DFT results

DFT-r2SCAN gives fcc elemental ruthenium a N(E) within ~0.2 eV of EF of 1.036 states/eV per atom, a mean Fermi speed of 7.106 10⁵ m/s, a VRH shear modulus G of 203.6 GPa, a Young's modulus E in the Hill approximation of 507.8 GPa, a stiffness matrix element C11 of 514.0 GPa and a stiffness matrix element C12 of 244.6 GPa. When Ru (cph, P63/mmc) is measured, the Young's modulus is 417 GPa. When Ru (hcp, P63/mmc) is measured, the shear modulus is 171 GPa (298 K, approximate). SevenNet-l3i5 (machine-learned potential) gives PbCd3Se2Te2 (Pm) a volume of 35.6 Å3/atom.